Computed values

crystal & case & method & remark & result \\
\hline
6H-SiC(0001) covered by ZrZn & - & DFT (r2SCAN) & - & interface energy 1.52 J m⁻² \\
hexagonal Tc(10$\bar{1}$1) contact to cubic antiperovskite Sr$_{3}$BiN(100) & - & r2SCAN+rVV10 with HSE06 band edges & this method failed a lab check: a barrier's change between two metals on one substrate & n-type barrier height 0.30 eV \\
SrHf$_{0.25}$Sn$_{0.75}$O$_{3}$/Ba$_{0.5}$Sr$_{0.5}$TiO$_{3}$, pseudomorphic on Ba$_{0.5}$Sr$_{0.5}$TiO$_{3}$(001) & - & a dielectric-dependent hybrid with spin–orbit coupling & this method failed a lab check: barrier for electrons & CBO (second layer − the first layer) -1.338 eV \\
Ag on AlGaAs2(110) & - & r2SCAN with HSE06 band edges & this method failed a lab check: a barrier's change between two contacts on one III–V crystal; this method failed a lab check: a barrier's change between two nitrides or other such compounds on Si or Ge & n-type barrier height 0.99 eV; p-type barrier height 0.75 eV \\
diamond(110) covered by HfB$_{2}$ & - & DFT (r2SCAN) & - & interface energy 5.07 J m⁻² \\
Pt(111) on Si-terminated Ti$_{3}$SiC$_{2}$(0001) & - & r2SCAN+rVV10 & this method failed its lab check & work of separation (WoS) 4.90 J m⁻²; contact angle 0 deg \\
BaSn$_{0.75}$Ge$_{0.25}$O$_{3}$/Ba$_{0.5}$Sr$_{0.5}$Zr$_{0.25}$Hf$_{0.75}$O$_{3}$, pseudomorphic on Ba$_{0.5}$Sr$_{0.5}$Zr$_{0.25}$Hf$_{0.75}$O$_{3}$(001) & - & a dielectric-dependent hybrid with spin–orbit coupling & - & VBO (first layer − the second layer) 0.212 eV; calculated energy gap of the first layer 2.222 eV; calculated energy gap of the second layer 5.857 eV \\
O_i at the Er$_{3}$Si$_{5}$(11$\bar{2}$1)/Si(001) interface & incorporated dose: 0.42x10^14 at/cm2 & DFT (r2SCAN) & an idealized interface; this method failed its lab check & energy change on moving the impurity from bulk silicon to the interface -1.86 eV; energy to transfer the dopant from the Er$_{3}$Si$_{5}$ interior to the interface -0.88 eV; n-type SBH modulation by the interfacial dopant, relative to the undoped contact -0.06 eV \\
fcc Cu(111) contact to hexagonal WSe$_{2}$(0001) & - & r2SCAN+rVV10 with HSE06 band edges & this method failed a lab check: a barrier's change between two metals on one substrate & n-type barrier height 0.50 eV; p-type barrier height 0.92 eV \\
trigonal Te(10$\bar{1}$0) deposited on trigonal CaMg$_{2}$Sb$_{2}$(10$\bar{1}$1) & - & r2SCAN+rVV10 with HSE06 band edges & - & VBO (film − the substrate) -0.33 eV; CBO (film − the substrate) -1.09 eV \\
hexagonal MoSe$_{2}$(0001) covered by CaF2-type NiSi$_{2}$(111) & - & r2SCAN+rVV10 & - & shortest film–substrate distance 3.15 Å; interface dipole (ID) 0.12 eV \\
hexagonal Co(0001) contact to rhombohedral RbNdSe$_{2}$(0001) & - & r2SCAN+rVV10 with HSE06 band edges & this method failed a lab check: a barrier's change between two metals on one substrate; 4f levels left out & n-type barrier height 2.45 eV; p-type barrier height 0.06 eV \\